## single gas-phase pair of neutral Cl and Cd atoms, classical trajectories on the repulsive branch of the lowest potential curve found, at the stated c.m. energy
scalar-relativistic MP2 results
remark: not checked against measurements
momentum-transfer cross section at 100 eV: 4.01 Å²
momentum-transfer cross section at 300 eV: 2.44 Å²
momentum-transfer cross section at 1000 eV: 1.31 Å²

## interstitial N at the Σ7 (321)[-111] symmetric tilt grain boundary in CsCl-type NiAl, segregant areal density 1.09 nm^-2
PBEsol + Landauer transport results
remark: the same calculation in r2SCAN missed its lab check on pure metals' clean boundaries; may not be converged
ΔRA relative to the clean boundary: 0.14 fΩ m²
AR: 0.850 fΩ m²
mean reflection coefficient for electrons: 47.1 %
area-normalised Landauer conductance, G/A: 0.5542 ×10¹⁵ S/m²

## AlN(10-10), with one F on each top Al and one H on each top N, after replacing 3.2 N per nm² by 3 F each, reaction N(surface) + 3/2 F2(g) → 3 F(surface) + 1/2 N2(g), A = 0.93 nm² per surface cell
RPBE//r2SCAN+rVV10 results
remark: not checked against measurements; a rebuilt layer, which a real surface needn't reach
ΔE_r averaged over coverage from 0 to this value: -9.40 eV

## bare Mo(110), ordered monolayer of the thiol C12H26S (R-SH → RS* + ½ H2, R = dodecyl), 4.09 molecules per nm², 2 per cell
rev-vdW-DF2 results
remark: this kind of calculation missed its lab check; such tilts were far too large
mean θ_tilt (tail axis to surface normal): 44.5 °

## cyclo[CH2CH2CH2CH2CH2] adsorbed on Ru(10-11)
detailed balance with unit sticking on optB88-vdW//rev-vdW-DF2 results
remark: the same calculation in rev-vdW-DF2 missed its lab check on binding energies
log₁₀ of the desorption rate coefficient in s⁻¹ at 200 °C: 8.0
log₁₀ of the desorption rate coefficient in s⁻¹ at 300 °C: 9.3
log₁₀ of the desorption rate coefficient in s⁻¹ at 400 °C: 10.2

## Si(111):H with one H per top Si, etch step H2O2(g) → OH (on its neighbour Si) + OH (on the site's own Si), with the surface's Si-Si (the named bond) parted, which frees SiF3(OH) (the first reaction of H2O2 near the Si-Si back bond of (*Si)SiF3; once the site has reacted with 2 HF), A = 1.15 nm² per surface cell
transition-state theory on HSE06-D3(BJ)//r2SCAN+rVV10 results
remark: r2SCAN+rVV10 missed its lab check on barriers; another bond may react more easily
log10 of the rate per empty site in s⁻¹ for gas-phase reactant at 1 Torr crossing the barrier at 25 °C: -13.4
log10 of the rate per empty site in s⁻¹ for gas-phase reactant at 1 Torr crossing the barrier at 250 °C: -6.8
log10 of the rate per empty site in s⁻¹ for gas-phase reactant at 1 Torr crossing the barrier at 600 °C: -3.1
log10 of the rate constant (s⁻¹) from the adsorbed state at 25 °C: -6.3
log10 of the rate constant (s⁻¹) from the adsorbed state at 250 °C: 1.5

## O interstitial at the coincidence-lattice interface between Al3Sc(111) and Ti(0001), preferred site, one solute per 0.87 nm², interface cell of 1:4 surface cells, relative rotation 0°, strain applied to Ti -1.6% and -1.6%
r²SCAN results
remark: an idealized interface, with no sites tried inside the Ti
shortest O–Ti interatomic distance involving the solute: 1.90 Å
shortest O–Sc interatomic distance involving the solute: 1.92 Å
site volume of the O solute from Voronoi tessellation: 10.8 Å3

## reaction Ti(N(CH3)2)2(NH)* → Ti(N(CH3)2)(NH)* + N(CH3)2* on N/Ti-terminated TiN(100)
harmonic transition-state theory on RPBE//rev-vdW-DF2 results
200 °C forward rate constant, log10(k/s⁻¹): -6.6
300 °C forward rate constant, log10(k/s⁻¹): -3.2
400 °C forward rate constant, log10(k/s⁻¹): -0.8
lg(k_rev/s⁻¹) at 300 °C, site-normalised, unit coverages: 5.0

## one Ag atom on free-standing graphene with a four-atom hole (one C and its three neighbours), at its deepest site
r2SCAN+rVV10 results
remark: the spin state depends on the k-mesh
Hirshfeld magnetic moment of Ag: 0.03 μ_B
total magnetisation: 1 μ_B

## amorphous In-Ga-Zn-O (In:Ga:Zn = 3:1:2), Ga atom (bonded to 4 O and 1 H; to 5 O without the defect; 1.73 Å from the defect) at an O vacancy holding two H (charge 0; as two H on metals; the missing O was bonded to 1 In, 1 Ga and 2 Zn; nearest metals Zn at 1.9 Å, Ga at 1.9 Å, Zn at 2.2 Å, In at 2.8 Å and Ga at 3.4 Å)
HSE06 on r2SCAN geometries results
remark: such values missed their lab check; a learned potential made the glass
C_Q (e²qQ/h) of ⁷¹Ga: 10.4 MHz

## gaseous PClBr2, name: dibromochlorophosphine
B2GP-PLYP-D3(BJ)//ωB97X-D3(BJ) results
remark: not checked against measurements
adiabatic ionization potential: 9.39 eV
vertical electron affinity: 0.15 eV
adiabatic electron affinity EA_ad: 1.65 eV
first VDE of the corresponding monoanion: 3.63 eV

## TaN (tantalum nitride) in #187, randomly distributed substitutional Al on Ta sites, c = 11.8/100 per lattice site, or 24% relative to Ta sites only
PBEsol results
density of states at the Fermi level: 0.29 states/(eV atom)

## 4-atom Cu cluster on β-Si3N4(0001) with 6.0 Si-H and 6.0 NH per nm², best structure from the search, no reaction with the substrate
HSE06+D3(BJ)//r2SCAN+rVV10 results
remark: the same calculation in r2SCAN+rVV10 missed its lab check; rests on an intact structure that is metastable against reacting with the surface
binding energy per atom relative to isolated adatoms (positive = bound): 1.21 eV
average energy per atom needed to remove all atoms of the cluster from the surface to vacuum as free atoms: 1.81 eV
reaction energy for dissociation into adsorbed fragments of 2 and 2 atoms: 0.51 eV

## layer of Co adatoms on the Co/Si-terminated (100) surface of CoSi, lateral cell area: 1.17 nm²
optB88-vdW//rev-vdW-DF2 results
remark: not checked against measurements; lies above a mixture of thinner and denser layers in rev-vdW-DF2
E_f per adsorbate at 17.9 nm⁻² (average, referenced to bulk Co): 0.41 eV

## InGaZnO4 (IGZO) in #10, In vacancy neighboring a N-on-O substitution, Ga and Zn ordered in rows, charge +2, C1 symmetry, local vibrational mode: the highest of 3
r²SCAN results
remark: its lab check passed, but had no case like this
harmonic vibrational frequency: 1276 cm⁻¹
harmonic vibrational frequency with the defect's ¹⁴N replaced by ¹⁵N: 1254 cm⁻¹

## pristine Cu(111), tricarbonyl(trimethylenemethane)ruthenium adsorbed on a full inhibitor layer of pyridine (bound by pyridine → C5H4N* + ½ H2; 4.7 per nm²), less one molecule per cell,, slab cell with a surface area of 1.48 nm²
r2SCAN+rVV10 results
nearest molecule-to-inhibitor H-H distance: 2.21 Å
precursor Ru height relative to the top of the undisturbed layer (highest heavy atom): 2.0 Å
Bader charge of the adsorbate: -0.03 e